Simulation summary

Crystal  Space group  System  Functional  Remark  Result  experiment
WFe  Cmmm, orthorhombic  -  DFT (PBEsol)  -  volume 12.9 Å³/atom  -
BaMgO2  P4/nmm, tetragonal  at 16 GPa  DFT (PBEsol)  -  lowest optical phonon at the zone centre (negative if imaginary) 94.74 cm⁻¹  -
KPd2P2  I4/mmm, tetragonal  -  PET-MAD-S 1.6 (machine-learned potential)  without LO-TO splitting  top optical phonon 298 cm-1  -
Ga3PAs2  I-4m2, tetragonal  +2.4% biaxial strain in the (001) plane, other dimensions held  PET-MAD-S 1.6+D3(BJ) (machine-learned potential)  -  energy relative to the unstrained cell 11.73 meV/atom; mean in-plane stress, positive in tension 3.451 GPa  -
wurtzite AlAs  P63mc  -  SG4  doubtful: the k-points may have missed a band edge, or a crossing of bands  calculated band gap 1.59 eV  AlAs (F-43m): band gap 2.16 eV (approximate)
2H delafossite silver aluminate  -  +1.5% biaxial strain in the (11-20) plane, other dimensions held  GAM  -  static permittivity 11.5  -
BeO2 (beryllium peroxide)  Pa-3, cubic  -  DFT (PBEsol)  -  Poisson's ratio (Hill average) 0.187; longitudinal speed of sound in a polycrystal 11.22 km/s; transverse speed of sound in a polycrystal 6.964 km/s; elastic Debye temperature 1225 K  -
ordered Ge1.5Si1.5C  Cm, monoclinic  -  HSE06 hybrid DFT  -  density of states within about 0.2 eV of the Fermi level 0.032 states/eV per atom  -
Cu2Ag  Cmcm, orthorhombic  -  HSE06 hybrid DFT  doubtful: it includes the strain energy of another functional's geometry  energy of formation 0.08 eV/atom  -
ScNi2Si2  I4/mmm  -  r2SCAN meta-GGA  -  phonon-limited resistivity at 300 K 16.1 μΩ cm  -
Hg2Be4S3Se3  P3m1, trigonal  -  r2SCAN meta-GGA  -  volume 19.3 Å³/atom  -
chalcopyrite zinc tin nitride  I-42d, tetragonal  +1% uniaxial strain along [001]  r2SCAN meta-GGA  -  mean transverse strain -0.392 %  -